At the PBEsol level, hexagonal AlSc₂ (space group P6₃/mmc) shows a lattice constant a of 4.849 Å, a lattice constant c of 6.085 Å, a density of 3.133 g/cm³, a mean distance to the nearest neighbour of 2.881 Å and a shortest distance between two atoms of 2.800 Å. Experiment gives AlSc2 (P63/mmc) a = 4.888, c = 6.166 Å (Ni2In type, powder, X-ray diffraction).
At the r2SCAN+D3(BJ) level, the (112̄0) surface of hexagonal Nb₃CN₂ (space group P6̄m2) (slab thickness = 4.5 Å) shows a density of states within about 0.2 eV of the Fermi level of 0.779 states/eV per atom.
According to PBE, a film, in (001) orientation, of molybdenum digermanide (around 8 Å in thickness) has a work function of 4.36 eV.
At the PBE level, monoclinic ordered SiSe₁.₅S₀.₅ (space group C2) shows a hole mass (harmonic mean over directions) of 1.061 m_e, a shear modulus (Hill average) of 15.35 GPa, a Young's modulus (Hill average) of 36.86 GPa, a highest zone-centre vibration of the computed cell of 484.0 cm⁻¹, an energy of mixing from SiS2 and SiSe2 in the I-42d structure of 4.681 meV/atom and a Poisson's ratio (Hill average) of 0.201.
According to PBEsol, the (110) surface of orthorhombic ytterbium(II) hydride (space group Pnma) (slab thickness = 7.4 Å) has a distance between the film's outermost nuclei of 7.375 Å and a shortest distance between two atoms of 2.113 Å.
According to PBEsol, an Al(Si) center (site 2 of 2) in Fe2P-type dipalladium silicide (x_Al = 11.1%) has a density of states within about 0.4 eV of the Fermi level of 0.243 states/eV per atom.
According to r2SCAN+rVV10, the (110) surface of metacinnabar (mercury(II) sulfide) (slab thickness = 16.7 Å) has an ionization energy of 5.75 eV. In the lab, HgS (phase not stated) shows an ionisation energy of 5.9 eV (photoelectric threshold).
According to SevenNet-l3i5+D3(BJ) (machine-learned potential), a Fe(Ga) center (next to 2 P and 2 Sb) in orthorhombic AlGa₂P₂Sb (space group Imm2) (-2.25% biaxial strain in the (001) plane ({001} in the parent tetragonal cell), 1/10 doping) has a substitution energy of 0.63 eV.
According to rev-vdW-DF2, an isolated sheet of monoclinic ordered WSe₀.₅Te₁.₅ (space group C2/m) (layer number N = 1) (remark: doubtful) has an electron affinity of 3.64 eV.
At the PBE level, Fe substituting for Ni in NiO (space group R-3m) (1 in 14) shows a lattice constant a of 2.973 Å, a lattice constant c of 7.263 Å, a mean distance from the doped site to its 6 nearest neighbours of 2.108 Å and a change in volume per atom of 0.686 %.
At the PBEsol level, the (112̄0) surface of rhombohedral ordered PbS₀.₅Se₀.₅ (space group R3̄m) (slab thickness = 6.4 Å) shows a work function of 4.38 eV.
At the PBE level, the (101̄0) surface of trigonal tantalum heminitride (space group P3̄m1) (slab thickness = 10.8 Å) shows a computed band gap of 0.00 eV. When bulk Ta2N (phase not stated) is measured, the band gap is 0 eV (metallic, no gap).